monoclinic ZrO2 in P21/c, La on Zr's site next to interstitial H, charge -1, spin 1/2, about C1 symmetry, nucleus: Zr with 7 O at 2.04 to 2.26 Å, 3.34 Å from the atom with the most spin
functional: HSE06
remark: not checked against measurements; this charge is never the stable one
⁹¹Zr nuclear quadrupole coupling constant (NQCC): -26.4 MHz
electric field gradient asymmetry parameter: 0.33